Se-substituted β-Ga$_{2}$O$_{3}$ (C2/m, Se on Ga sites, Se/(Se+Ga) = 4.17 at.%, 1.6×10²¹ cm⁻³), periodic array of neutral dopants, site beside 4 O, at the undoped r2SCAN lattice, site symmetry m, no spin-orbit coupling | TASK on r2SCAN geometries (remark: not checked against measurements; another form is close in energy, and other methods may prefer it) | shift upon doping of the lowest component of the split minority-spin CBM -3.226 eV | spectral weight of the lowest level of the split conduction band edge (minority spin) 11 % | ΔE on doping, 2nd-lowest split CBM level (minority spin) 0.260 eV | minority-spin spectral weight of the second-lowest level of the split conduction band edge 86 %
F-substituted GaN (P63mc, N-site dopant fraction 1.39%, dopant density 6.1×10²⁰ cm⁻³), periodic array of neutral dopants, at the undoped r2SCAN lattice, site symmetry m, no spin-orbit coupling | TASK on r2SCAN geometries (remark: not checked against measurements; another form is close in energy, and other methods may prefer it) | shift of the lowest split CBM level upon doping -1.701 eV | spectral weight of the lowest level of the split conduction band edge 12 % | E(2nd-lowest split CBM level, doped) − E$_{CBM}$(undoped) 0.152 eV | spectral weight of the second-lowest sublevel of the split CBM 86 %
cubic SrTiO$_{3}$ (Pm-3m) doped with W on 6.25% of the Ti sites (1.0×10²¹ cm⁻³), periodic array of neutral dopants, at the undoped r2SCAN lattice, no spin-orbit coupling | LAK on r2SCAN geometries (remark: not checked against measurements) | shift of the lowest split CBM level upon doping -0.044 eV | spectral weight of the lowest level of the split conduction band edge 82 % | E(2nd-lowest split CBM level, doped) − E$_{CBM}$(undoped) 0.202 eV | spectral weight of the second-lowest sublevel of the split CBM 16 %
Si$_{3}$Ge:Ti (P-4m2, [Ti] = 7.5×10²⁰ cm⁻³, 6.25% of Ge sites), ordered alloy, periodic array of neutral dopants, at the undoped r2SCAN lattice, no spin-orbit coupling | TASK on r2SCAN geometries (remark: not checked against measurements; the conduction band edge is ill-defined) | shift of the lowest split CBM level upon doping -0.142 eV | spectral weight of the lowest level of the split conduction band edge 47 % | E(2nd-lowest split CBM level, doped) − E$_{CBM}$(undoped) 0.321 eV | spectral weight of the second-lowest sublevel of the split CBM 39 %
GaAlAs2 (P-4m2) with C on 12.5% of the Al sites (1.4×10²¹ cm⁻³), ordered alloy, periodic array of neutral dopants, at the undoped r2SCAN lattice, no spin-orbit coupling | TASK on r2SCAN geometries (remark: not checked against measurements) | doping-induced shift of the lowest majority-spin CBM sublevel -0.138 eV | spectral weight of the lowest majority-spin level of the split conduction band minimum 88 % | shift of the second-lowest majority-spin component of the split CBM relative to the undoped CBM 1.031 eV | majority-spin spectral weight of the second-lowest level of the split bottom of the conduction band 9 %
hexagonal AlN (P63mc) with O substituting for 6.25% of the N atoms (3.0×10²¹ cm⁻³), periodic array of neutral dopants, at the undoped r2SCAN lattice, no spin-orbit coupling | HSE06 on r2SCAN geometries (remark: not checked against measurements; its carriers are neither clearly free nor bound; the conduction band edge is ill-defined) | shift of the lowest split CBM level upon doping -0.914 eV | spectral weight of the lowest level of the split conduction band edge 68 % | E(2nd-lowest split CBM level, doped) − E$_{CBM}$(undoped) 0.492 eV | spectral weight of the second-lowest sublevel of the split CBM 28 %
cubic SrTiO$_{3}$:Ce (Pm-3m) with Ce_Ti on 3.7% of Ti sites, 6.2×10²⁰ cm⁻³, periodic array of neutral dopants, at the undoped r2SCAN lattice, no spin-orbit coupling | LAK on r2SCAN geometries (remark: not checked against measurements; forms that distort the whole host were lower) | shift of the lowest split CBM level upon doping 0.027 eV | spectral weight of the lowest level of the split conduction band edge 82 % | E(2nd-lowest split CBM level, doped) − E$_{CBM}$(undoped) 0.340 eV | spectral weight of the second-lowest sublevel of the split CBM 15 %
diamond (Fd-3m) with Si on 1.56% of the C sites (2.8×10²¹ cm⁻³), periodic array of neutral dopants, at the undoped r2SCAN lattice, no spin-orbit coupling | TASK on r2SCAN geometries (remark: not checked against measurements) | shift of the lowest split CBM level upon doping -0.093 eV | spectral weight of the lowest level of the split conduction band edge 51 % | E(2nd-lowest split CBM level, doped) − E$_{CBM}$(undoped) 0.041 eV | spectral weight of the second-lowest sublevel of the split CBM 46 %
4H-SiC (P63mc) with Pb on 6.25% of the Si sites (3.0×10²¹ cm⁻³), periodic array of neutral dopants, site beside 4 C (hexagonal), at the undoped r2SCAN lattice, site symmetry 3m, no spin-orbit coupling | HSE06 on r2SCAN geometries (remark: not checked against measurements; another form is close in energy, and other methods may prefer it) | shift of the lowest split CBM level upon doping -0.148 eV | spectral weight of the lowest level of the split conduction band edge 21 % | E(2nd-lowest split CBM level, doped) − E$_{CBM}$(undoped) 0.073 eV | spectral weight of the second-lowest sublevel of the split CBM 31 % | shift of the third-lowest component of the split CBM relative to the undoped CBM 0.377 eV | spectral weight of the third-lowest level into which the conduction band edge splits 29 %
3C-SiC (F-43m) containing 1.5×10²¹ cm⁻³ of substitutional Se_C (3.12% of the C sublattice), periodic array of neutral dopants, at the undoped r2SCAN lattice, no spin-orbit coupling | r2SCAN (remark: not checked against measurements) | shift of the lowest split CBM level upon doping -0.650 eV | spectral weight of the lowest level of the split conduction band edge 32 % | E(2nd-lowest split CBM level, doped) − E$_{CBM}$(undoped) 0.033 eV | spectral weight of the second-lowest sublevel of the split CBM 66 %
2H-WSe$_{2}$ (P63/mmc) doped on the Se site to Cl/(Cl + Se) = 6.25% (2.0×10²¹ cm⁻³), bulk layered crystal, periodic array of neutral dopants, at the undoped r2SCAN+rVV10 lattice, no spin-orbit coupling | LAK on r2SCAN+rVV10 geometries (remark: not checked against measurements) | doping-induced shift of the lowest majority-spin CBM sublevel -0.674 eV | spectral weight of the lowest majority-spin level of the split conduction band minimum 15 % | shift of the second-lowest majority-spin component of the split CBM relative to the undoped CBM -0.210 eV | majority-spin spectral weight of the second-lowest level of the split bottom of the conduction band 58 % | majority-spin doping-induced shift of the third-lowest split conduction band edge level 0.201 eV | spectral weight of the third-lowest component of the split conduction band edge, spin majority 17 %